Calculated properties

With rev-vdW-DF2 with HSE06 band edges, we obtain for interstitial Au in HfO2 in Pca21 (with the pure elements as reservoirs) (remark: a lower state may be missing; not checked against measurements) a formation energy ΔEf with the Fermi level at the center of the bandgap of 7.33 eV and an energetically most favorable charge state, Fermi level halfway between VBM and CBM of 1 e.